We ran ωB97M-V/SMD//B3LYP-D4 on the aqueous oxidation of the Si-Si bond of Si(NH2)3-SiH3 (a cluster model of silicon-rich nitride) by peracetic acid (3 additional explicit water molecules, 1 M etchant, stepwise oxidation) (remark: this method missed its lab check) and found that its activation free energy at 25 °C (largest rise from the reactants or any earlier minimum) is 35.8 kJ mol⁻¹, its lg(k/s⁻¹) per bond from Eyring theory at 25 °C and c(etchant) = 1 mol/L is 6.5 and its base-10 logarithm of the second-order rate constant per bond in L/(mol·s) from the Eyring equation at 25 °C and infinite dilution is 6.5.
When Si–O bond scission in Si(OSiH3)(OH)2-OSiH3, a molecular model of SiO2, via acidic hydrolysis with H3O⁺ in water (associative pathway, 6 additional explicit waters, etchant concentration 1 mol/L) is calculated with ωB97M-V/SMD//B3LYP-D4 (remark: this method missed its lab check; probably too high, as the hydronium must stay beside the bond), the activation free energy at 25 °C (largest rise from the reactants or any earlier minimum) is 78.6 kJ mol⁻¹, the lg(k/s⁻¹) per bond from Eyring theory at 25 °C and c(etchant) = 1 mol/L is -1.0 and the base-10 logarithm of the second-order rate constant per bond in L/(mol·s) from the Eyring equation at 25 °C and infinite dilution is -1.0.
When the cleavage of the Si–Si bond in the Si cluster model Si(OH)3-SiH(SiH3)2 by HF in water (associative pathway, 3 additional explicit waters, etchant concentration 1 mol/L) is calculated with ωB97M-V/C-PCM//B3LYP-D4 (remark: this method missed its lab check), the activation free energy at 25 °C (largest rise from the reactants or any earlier minimum) is 72.1 kJ mol⁻¹ and the lg(k/s⁻¹) per bond from Eyring theory at 25 °C and c(etchant) = 1 mol/L is 0.2.
We ran PBE0-D3(BJ)/SMD//B3LYP-D4 on the aqueous cleavage of the Ge-O bond of GeH(SiH3)2-OH (a cluster model of SiGe) by HF (3 further explicit waters, etchant at 1 mol/L, an alternative to the lowest path found, direct path with no adduct) (remark: this method missed its lab check) and found that its activation free energy at 25 °C (largest rise from the reactants or any earlier minimum) is 66.2 kJ mol⁻¹.
When the aqueous oxidation of the Ge-Si bond of GeH2(SiH3)-SiH3 (a cluster model of SiGe) by H2O2 (2 further explicit waters, etchant at 1 mol/L, an alternative to the lowest path found, one-step oxidation) is calculated with ωB97M-V/C-PCM//B3LYP-D4 (remark: this method missed its lab check; ωB97M-V's barriers for Ge and SiGe are far above those from measured etch rates), the activation free energy at 25 °C (largest rise from the reactants or any earlier minimum) is 155.7 kJ mol⁻¹.
We ran r²SCAN-D4/SMD//B3LYP-D4 on the acid hydrolysis of the Si–C bond in Si(OH)3-CH2Si(OH)3 (a cluster model of SiC or SiCO) by H3O⁺ in aqueous solution (extra explicit waters: 3, etchant: 1 M, mechanism: direct (no adduct), path: alternative to the lowest found) (remark: this method missed its lab check; probably too high, as the hydronium must stay beside the bond) and found that its activation free energy at 25 °C (largest rise from the reactants or any earlier minimum) is 147.7 kJ mol⁻¹.
When aqueous-phase scission of the tin–oxygen bond in SnF3-OSn(OH)3 (a molecular model for SnO2) by H3PO4 (pathway with the entering group first bound to the metal, at 1 M etchant with 3 more explicit waters) is calculated with LC-ωPBE-D3(BJ)/SMD//B3LYP-D4 (remark: this method missed its lab check; rough, as its top isn't a saddle; the metal has fewer neighbors than in many solids, so may react far more easily than its film; the metal may hold too few waters; ωB97M-V's barriers on metals are below measured ones; forms with a further bridge, which can be much lower, were left out), the activation free energy at 25 °C (largest rise from the reactants or any earlier minimum) is 71.3 kJ mol⁻¹ and the lg(k/s⁻¹) per bond from Eyring theory at 25 °C and c(etchant) = 1 mol/L is 0.3.
We ran ωB97M-V/SMD//B3LYP-D4 on Zr–O bond cleavage in Zr(OH)2F-OZr(OH)3 (a cluster model of ZrO2) by HF together with H3O⁺ in aqueous solution (via initial addition of the incoming ligand to the metal, 1 M etchant as a preformed complex, 3 added explicit waters) (remark: this method missed its lab check; the metal has fewer neighbors than in many solids, so may react far more easily than its film; the metal may hold too few waters; ωB97M-V's barriers on metals are below measured ones; forms with a further bridge, which can be much lower, were left out) and found that its activation free energy at 25 °C (largest rise from the reactants or any earlier minimum) is 52.6 kJ mol⁻¹ and its log10 of the pseudo-first-order Eyring rate constant per bond in s⁻¹ at 25 °C and 1 mol/L preassociated etchant is 3.6.
We ran LC-ωPBE-D3(BJ)/SMD//B3LYP-D4 on Si-N bond breaking by aqueous N(CH3)4⁺/OH⁻ etchant in the Si nitride model cluster Si(NHSiH3)(NH2)2-NHSiH3 (with 3 extra waters treated explicitly, 1 mol L⁻¹ preassembled etchant, via an associative path other than the lowest path identified) (remark: this method missed its lab check; ωB97M-V's Si-N barriers are far below those from measured etch rates) and found that its activation free energy at 25 °C (largest rise from the reactants or any earlier minimum) is 52.7 kJ mol⁻¹.
We ran ωB97M-V/C-PCM//B3LYP-D4 on F⁻ attack on SiF3-CH2Si(OH)3 (a cluster representing SiC or SiCO) with Si–C cleavage in water (plus 3 explicit H2O, etchant conc. 1 M, proceeding associatively on a path other than the lowest found) (remark: this method missed its lab check; the vibrations don't confirm a saddle) and found that its activation free energy at 25 °C (largest rise from the reactants or any earlier minimum) is 129.5 kJ mol⁻¹.
We ran ωB97M-V/SMD//B3LYP-D4 on F⁻-induced Ta–O bond scission in the Ta2O5 model cluster TaO(OH)2-OTaO(OH)2 in water (pathway with the entering group first bound to the metal, at 1 M etchant with 2 more explicit waters) (remark: this method missed its lab check; rough, as its top isn't a saddle; the metal has fewer neighbors than in many solids, so may react far more easily than its film; the metal may hold too few waters; ωB97M-V's barriers on metals are below measured ones; forms with a further bridge, which can be much lower, were left out) and found that its activation free energy at 25 °C (largest rise from the reactants or any earlier minimum) is 43.3 kJ mol⁻¹ and its lg(k/s⁻¹) per bond from Eyring theory at 25 °C and c(etchant) = 1 mol/L is 5.2.
We ran PBE0-D3(BJ)/SMD//B3LYP-D4 on Ga–O bond cleavage in the gallium silicate cluster model Ga(OH)2(H2O)–OSi(OH)3 by aqueous H2O2 with the reagent's O–O bond left intact (pathway with the entering group first bound to the metal, at 1 M etchant with 3 more explicit waters) (remark: this method missed its lab check; the metal has fewer neighbors than in many solids, so may react far more easily than its film; the metal may hold too few waters; ωB97M-V's barriers on metals are below measured ones; forms with a further bridge, which can be much lower, were left out) and found that its activation free energy at 25 °C (largest rise from the reactants or any earlier minimum) is 53.4 kJ mol⁻¹ and its lg(k/s⁻¹) per bond from Eyring theory at 25 °C and c(etchant) = 1 mol/L is 3.4.
When the aqueous cleavage of the Ga-N bond of Ga(NH2)2(NH3)-NHGa(NH2)2(NH3) (a cluster model of GaN) by H2O2 (keeping its O-O bond) (3 further explicit waters, etchant at 1 mol/L, a path on which the metal first binds the new group) is calculated with r²SCAN-D4/SMD//B3LYP-D4 (remark: this method missed its lab check; the metal has fewer neighbors than in many solids, so may react far more easily than its film; the metal may hold too few waters; ωB97M-V's barriers on metals are below measured ones; forms with a further bridge, which can be much lower, were left out), the activation free energy at 25 °C (largest rise from the reactants or any earlier minimum) is 44.9 kJ mol⁻¹ and the lg(k/s⁻¹) per bond from Eyring theory at 25 °C and c(etchant) = 1 mol/L is 4.9.
When the wet chemical oxidation of the Si-Ge bond in SiGe (cluster model SiH2(GeH3)-GeH3) by HO2⁻ in water (6 additional explicit water molecules, 1 M etchant, stepwise oxidation) is calculated with r²SCAN-D4/SMD//B3LYP-D4 (remark: this method missed its lab check; ωB97M-V's barriers for Ge and SiGe are far above those from measured etch rates), the activation free energy at 25 °C (largest rise from the reactants or any earlier minimum) is 41.0 kJ mol⁻¹ and the lg(k/s⁻¹) per bond from Eyring theory at 25 °C and c(etchant) = 1 mol/L is 5.6.
When Si-O bond breaking by H2O in the water-solvated Si(OSiH3)(OH)2-OSiH3 cluster model of SiO2 (pure water, 6 explicit water molecules added, associative alternative to the lowest pathway identified) is calculated with ωB97M-V/C-PCM//B3LYP-D4 (remark: this method missed its lab check), the activation free energy at 25 °C (largest rise from the reactants or any earlier minimum) is 81.6 kJ mol⁻¹.
When the aqueous cleavage of the Si-O bond of the silicon oxynitride cluster model Si(NH2)3-OSiH3 by two HF (3 additional explicit water molecules, 1 M preassociated etchant, associative pathway) is calculated with PBE0-D3(BJ)/SMD//B3LYP-D4 (remark: this method missed its lab check; probably overstates the barrier, as another protonated group would leave first), the activation free energy at 25 °C (largest rise from the reactants or any earlier minimum) is 72.5 kJ mol⁻¹ and the log10 of the pseudo-first-order Eyring rate constant per bond in s⁻¹ at 25 °C and 1 mol/L preassociated etchant is 0.1.
We ran LC-ωPBE-D3(BJ)/SMD//B3LYP-D4 on F⁻-induced Si–Ge bond scission in the SiGe model cluster Si(OH)2F-GeH3 in water (associative pathway, 3 additional explicit waters, etchant concentration 1 mol/L) (remark: this method missed its lab check; ωB97M-V's barriers for Ge and SiGe are far above those from measured etch rates) and found that its activation free energy at 25 °C (largest rise from the reactants or any earlier minimum) is 59.8 kJ mol⁻¹ and its lg(k/s⁻¹) per bond from Eyring theory at 25 °C and c(etchant) = 1 mol/L is 2.3.
We ran ωB97M-V/C-PCM//B3LYP-D4 on Si-N bond breaking by aqueous N(CH3)4⁺/OH⁻ etchant in the Si nitride model cluster Si(NH2)F2-N(SiH3)2 (with 3 extra waters treated explicitly, 1 mol L⁻¹ preassembled etchant, via an associative path other than the lowest path identified) (remark: this method missed its lab check; ωB97M-V's Si-N barriers are far below those from measured etch rates) and found that its activation free energy at 25 °C (largest rise from the reactants or any earlier minimum) is 76.5 kJ mol⁻¹.
We ran ωB97M-V/SMD//B3LYP-D4 on the aqueous cleavage of the Ge-O bond of Ge(OH)3-OGe(OH)3 (a cluster model of GeO2) by oxalic acid (3 further explicit waters, etchant at 1 mol/L, an alternative to the lowest path found, associative path) (remark: this method missed its lab check) and found that its activation free energy at 25 °C (largest rise from the reactants or any earlier minimum) is 54.0 kJ mol⁻¹.
When the aqueous cleavage of the Ge-Si bond of Ge(OH)2-Si on an edge of a ten-atom cage cut from silicon and capped with H, as on a (100) face, with Si elsewhere (a cluster model of SiGe) by HF2⁻ (associative pathway, 3 additional explicit waters, etchant concentration 1 mol/L) is calculated with ωB97M-V/C-PCM//B3LYP-D4 (remark: this method missed its lab check; ωB97M-V's barriers for Ge and SiGe are far above those from measured etch rates), the activation free energy at 25 °C (largest rise from the reactants or any earlier minimum) is 119.3 kJ mol⁻¹ and the lg(k/s⁻¹) per bond from Eyring theory at 25 °C and c(etchant) = 1 mol/L is -8.1.
We ran r²SCAN-D4/SMD//B3LYP-D4 on the aqueous-phase oxidation of Si(OH)F2-CH2SiH3 at its Si-C bond by ethaneperoxoic acid (cluster model of either SiC or SiCO) (3 additional explicit water molecules, 1 M etchant, stepwise oxidation) (remark: this method missed its lab check) and found that its activation free energy at 25 °C (largest rise from the reactants or any earlier minimum) is 73.9 kJ mol⁻¹ and its lg(k/s⁻¹) per bond from Eyring theory at 25 °C and c(etchant) = 1 mol/L is -0.2.
We ran ωB97M-V/SMD//B3LYP-D4 on HF-induced Ga–O cleavage of Ga(OH)2(H2O)–OZn(OH)(H2O)2 in the aqueous phase (cluster representing an oxide of In, Ga, Zn or Sn, such as IGZO or ITO) (pathway with the entering group first bound to the metal, at 1 M etchant with 3 more explicit waters) (remark: this method missed its lab check; the metal has fewer neighbors than in many solids, so may react far more easily than its film; the metal may hold too few waters; ωB97M-V's barriers on metals are below measured ones; forms with a further bridge, which can be much lower, were left out) and found that its activation free energy at 25 °C (largest rise from the reactants or any earlier minimum) is 36.1 kJ mol⁻¹ and its lg(k/s⁻¹) per bond from Eyring theory at 25 °C and c(etchant) = 1 mol/L is 6.5.
We ran ωB97M-V/SMD//B3LYP-D4 on aqueous-phase scission of the hafnium–oxygen bond in Hf(OH)3-OHf(OH)3 (a molecular model for HfO2) by HF (pathway with the entering group first bound to the metal, at 1 M etchant with 4 more explicit waters) (remark: this method missed its lab check; the metal has fewer neighbors than in many solids, so may react far more easily than its film; the metal may hold too few waters; ωB97M-V's barriers on metals are below measured ones; forms with a further bridge, which can be much lower, were left out) and found that its activation free energy at 25 °C (largest rise from the reactants or any earlier minimum) is 55.3 kJ mol⁻¹ and its lg(k/s⁻¹) per bond from Eyring theory at 25 °C and c(etchant) = 1 mol/L is 3.1.
When the aqueous cleavage of the Hf-O bond of Hf(OH)3-OZr(OH)3 (a cluster model of doped or mixed HfO2) by water (extra explicit H2O: 3, medium: pure water, reaction: hydrolysis) is calculated with LC-ωPBE-D3(BJ)/SMD//B3LYP-D4 (remark: this method missed its lab check; the metal has fewer neighbors than in many solids, so may react far more easily than its film; the metal may hold too few waters; ωB97M-V's barriers on metals are below measured ones; forms with a further bridge, which can be much lower, were left out), the activation free energy at 25 °C (largest rise from the reactants or any earlier minimum) is 53.7 kJ mol⁻¹ and the log10 of the per-bond transition state theory rate in s⁻¹ at 25 °C in pure H2O is 3.4.
When the aqueous cleavage of the Si-N bond of SiF3-N(SiH3)2 (a cluster model of silicon nitride) by H3PO4 (6 further explicit waters, etchant at 1 mol/L, associative path) is calculated with r²SCAN-D4/SMD//B3LYP-D4 (remark: this method missed its lab check; ωB97M-V's Si-N barriers are far below those from measured etch rates), the activation free energy at 25 °C (largest rise from the reactants or any earlier minimum) is 33.2 kJ mol⁻¹ and the lg(k/s⁻¹) per bond from Eyring theory at 25 °C and c(etchant) = 1 mol/L is 7.0.
When NH3-assisted hydrolysis of the Si–N bond in the silicon nitride cluster model Si(NH2)2F-N(SiH3)2 in aqueous solution (plus 3 explicit H2O, etchant conc. 1 M, proceeding associatively on a path other than the lowest found) is calculated with ωB97M-V/SMD//B3LYP-D4 (remark: this method missed its lab check; ωB97M-V's Si-N barriers are far below those from measured etch rates), the activation free energy at 25 °C (largest rise from the reactants or any earlier minimum) is 76.7 kJ mol⁻¹.
We ran r²SCAN-D4/SMD//B3LYP-D4 on In–Sb oxidation by Br2(aq) in InSb modeled as the In(OH)2(H2O)-SbH2 cluster (3 additional explicit water molecules, 1 M etchant, stepwise oxidation) (remark: this method missed its lab check; the metal has fewer neighbors than in many solids, so may react far more easily than its film; the metal may hold too few waters; ωB97M-V's barriers on metals are below measured ones) and found that its activation free energy at 25 °C (largest rise from the reactants or any earlier minimum) is 30.5 kJ mol⁻¹ and its lg(k/s⁻¹) per bond from Eyring theory at 25 °C and c(etchant) = 1 mol/L is 7.5.
When solution-phase oxidation of the Ge-Ge linkage of Ge(OH)3-GeH3 (a molecular cluster representing germanium) by H2O2 together with HCl in water (3 further explicit waters, etchant at 1 mol/L, its parts already together, a second alternative to the lowest path found, multistep oxidation) is calculated with ωB97M-V/SMD//B3LYP-D4 (remark: this method missed its lab check; rough, as a constrained structure stands in for a saddle; probably too high, as this functional overestimates saddles with a long O-O bond; ωB97M-V's barriers for Ge and SiGe are far above those from measured etch rates), the activation free energy at 25 °C (largest rise from the reactants or any earlier minimum) is 131.7 kJ mol⁻¹.
We ran DLPNO-CCSD(T)/CBS//B3LYP-D4 plus ωB97M-V/SMD solvation on F⁻-induced Si–N bond scission in the SiCN model cluster SiF3-N(CH3)SiH3 in water (associative pathway, 3 additional explicit waters, etchant concentration 1 mol/L) (remark: this method missed its lab check; ωB97M-V's Si-N barriers are far below those from measured etch rates) and found that its activation free energy at 25 °C (largest rise from the reactants or any earlier minimum) is 44.8 kJ mol⁻¹ and its lg(k/s⁻¹) per bond from Eyring theory at 25 °C and c(etchant) = 1 mol/L is 5.0.
When H3O⁺-promoted hydrolysis in water of the Sc-O bond in Sc(OH)2(H2O)-OSi(OH)3, a cluster model of scandium silicate (explicit solvation by 3 extra waters, 1 molar etchant, hydrolytic mechanism) is calculated with LC-ωPBE-D3(BJ)/SMD//B3LYP-D4 (remark: this method missed its lab check; the metal has fewer neighbors than in many solids, so may react far more easily than its film; the metal may hold too few waters; ωB97M-V's barriers on metals are below measured ones; forms with a further bridge, which can be much lower, were left out), the activation free energy at 25 °C (largest rise from the reactants or any earlier minimum) is 53.9 kJ mol⁻¹ and the lg(k/s⁻¹) per bond from Eyring theory at 25 °C and c(etchant) = 1 mol/L is 3.4.
We ran PBE0-D3(BJ)/SMD//B3LYP-D4 on the oxidation of the germanium model compound Ge(OH)3–GeH3 at its Ge–Ge bond by the ClO⁻ anion in water (extra explicit H2O: 3, etchant: 1 mol/L, path: alternative to lowest found, mechanism: multistep oxidation) (remark: this method missed its lab check; only the oxidant's O transfer was searched, and its Cl transfer may be much faster; ωB97M-V's barriers for Ge and SiGe are far above those from measured etch rates) and found that its activation free energy at 25 °C (largest rise from the reactants or any earlier minimum) is 68.4 kJ mol⁻¹.
We ran ωB97M-V/C-PCM//B3LYP-D4 on Ge–O bond scission in Ge(OH)3-OGe(OH)3, a molecular model of GeO2, via acidic hydrolysis with H3O⁺ in water (no further explicit solvent waters, etchant at 1 M, associative pathway) (remark: this method missed its lab check; with so few waters the barrier may be far off) and found that its activation free energy at 25 °C (largest rise from the reactants or any earlier minimum) is 47.4 kJ mol⁻¹ and its lg(k/s⁻¹) per bond from Eyring theory at 25 °C and c(etchant) = 1 mol/L is 4.5.